- Al2AsSb (C2/m), Ge substituting for Sb, 1 in 18: HSE06 energy of substitution 0.46 eV
- rhombohedral Ba3NiO4 (R-3c, rhombohedral), Ge replacing Ni, site fraction 1/4: HSE06 computed widest gap in the density of states around E_F 2.800 eV, computed occupied-unoccupied gap 2.800 eV, net spin magnetic moment per cell 6 μB, maximum atom-resolved spin moment 1.530 μB
- rhombohedral CsRb2Au3Sb2 (R-3m, rhombohedral): HSE06 c44 9.66 GPa, isotropic Poisson ratio (VRH) 0.300, polycrystalline P-wave velocity 2.002 km s⁻¹, polycrystalline shear wave velocity 1.069 km s⁻¹, Debye temperature Θ_D from the average sound velocity 108.3 K
- orthorhombic CaNbBi2O8 (Cmmm, orthorhombic), (010)-oriented surface, film 7.1 angstroms in thickness: PBEsol computed band gap 0.00 eV
- tetragonal Co4Ni5 (I4/mmm, tetragonal), (001)-oriented surface, film 5.2 angstroms in thickness: HISS (remark: doubtful: the run may have ended in a false, metastable or unconverged electronic or spin state) E_vac − E_F 4.31 eV
- Li2ReO3 (R-3c), V substituting for Re, 1 in 8: r2SCAN+rVV10 energy of substitution -4.16 eV
- Ti6C5, (110) film, about 9 Å thick, with Nb for the outermost Ti: PBEsol net spin moment 0.01 μB/atom
- AlSiP3 (Pnma), (001) surface, 6.1 Å film: HSE03 ionization energy 5.44 eV
- CuGaTe2, film, in (110) orientation,, ca. 8 Å thick, outermost tellurium exchanged for selenium: PBEsol electron affinity 4.00 eV
- tetragonal LaCoPdP2 (P4/nmm, tetragonal), (110)-oriented surface, film 8.2 angstroms in thickness: LDA (remark: doubtful: it includes the strain energy of another functional's geometry) surface energy σ 1.55 J/m2
- cubic Sc2IrCo (Fm-3m, cubic), (110)-oriented surface, film 8.9 angstroms in thickness: PBEsol+DMFT computed band gap 0.00 eV
- hexagonal BaNiO3 (P63mc, hexagonal), Re replacing Ni, site fraction 1/6: BEEF-vdW net spin magnetic moment per cell 3 μB, maximum atom-resolved spin moment 1.071 μB
- orthorhombic PbSbO2I (Cmcm, orthorhombic): PBEsol softest optical mode frequency at q = 0 (negative if unstable) 57.48 1/cm, relative permittivity ε_r (electronic contribution, averaged over directions) 7.289, isotropically averaged refractive index n(λ → ∞) 2.700
- tetragonal Sc6ZnIn (P4/mmm, tetragonal), neutral interstitial B, vs. pure elements, 32 atoms/cell: MACE-MPA-0 (machine-learned potential) (remark: doubtful: the cell, or its vacuum, may be too small for this result) formation energy E_f -0.04 eV
- tetragonal ZrRhPdAl (I-4m2, tetragonal): r2SCAN+rVV10 DOS within ~0.2 eV of E_F 0.340 states/eV per atom, average electron speed at the Fermi level 2.898 10⁵ m/s
- rhombohedral HfZrTi3N5 (R3m, rhombohedral), C replacing N (site 3 of 5), doped with 5% carbon: r2SCAN+SOC DOS within ~0.4 eV of E_F 0.360 states/eV per atom
- orthorhombic Ca2SnO4 (Pbam, orthorhombic): rev-vdW-DF2 computed widest gap in the density of states around E_F 2.887 eV, computed occupied-unoccupied gap 2.887 eV [measured: band gap = 5.05 eV]
- triclinic CsSnSe3 (P-1, triclinic), (100)-oriented surface, film 5.9 angstroms in thickness: HSE06 computed band gap 2.47 eV
- tetragonal Mg2AgGaSe4 (I-42m, tetragonal): HSE06 density 4.385 g/cm^3, average distance from each atom to its closest neighbor 2.488 angstrom, lattice constant a 6.009 angstrom, lattice constant c 11.37 angstrom, average distance from Se to its 4 nearest neighbors 2.559 angstrom
- tetragonal Mg14InSn (P4/mmm, tetragonal): r2SCAN lattice constant a 6.309 angstrom, lattice constant c 9.062 angstrom
- monoclinic Sc4PAsBi2 (P2/m, monoclinic), neutral Bi antisite on the As site, simulation box of 32 atoms: PBEsol DOS within ~0.4 eV of E_F 0.388 states/eV per atom
- monoclinic Mg5BeS3Te3 (Cm, monoclinic): r2SCAN average volume per atom 25.8 Å^3/atom
- cubic Rb2CdNiF6 (Fm-3m, cubic), neutral Cd antisite on the Ni site, simulation box of 40 atoms: GW (G₀W₀@r2SCAN) (remark: not the ground state; doubtful) computed widest gap in the density of states around E_F 5.530 eV, computed occupied-unoccupied gap 5.530 eV
- tetragonal YTi2Rh2 (I4/mmm, tetragonal), (100)-oriented surface, film 6.3 angstroms in thickness: r2SCAN average distance from each atom to its closest neighbor 2.540 angstrom, extent of the slab's atomic coordinates along the surface normal 4.160 angstrom, shortest interatomic contact 2.350 angstrom
- BaSrPd2P2 (P-3m1), (11-20) surface, 6.2 Å film: HISS DOS within ~0.2 eV of E_F 0.410 states/eV per atom
- ZnIn2S4 (P63mc), sheet, 1 layer: r2SCAN (remark: doubtful) E_vac − E_F 6.58 eV
- monoclinic In5Ga2As2Sb5 (Cm, monoclinic), Mg replacing In (site 3 of 5), site fraction 1/15: r2SCAN energy of substitution 0.15 eV
- rhombohedral Sr2PdZn (R3m, rhombohedral), neutral Zn antisite on the Pd site, simulation box of 28 atoms: r2SCAN+D3(BJ)-ATM DOS within ~0.4 eV of E_F 0.635 states/eV per atom
- triclinic K2Al2As2O (P-1, triclinic): PBEsol computed band gap 1.89 eV
- Y2V2O7 (C2/m), (110) surface, 16.0 Å film: MACE-MPA-0+D3(BJ) (machine-learned potential) surface energy σ 1.05 J/m2
- monoclinic Sc6Ag5Bi (C2/m, monoclinic), Nb replacing Sc (next to 6 Ag, 2 Bi and 6 Sc), site fraction 1/12: r2SCAN energy of substitution 1.71 eV
- Cu2HfS2Se (P-1), P substituting for Se, 1 in 4: LDA (remark: doubtful: it includes the strain energy of another functional's geometry) energy of substitution 0.87 eV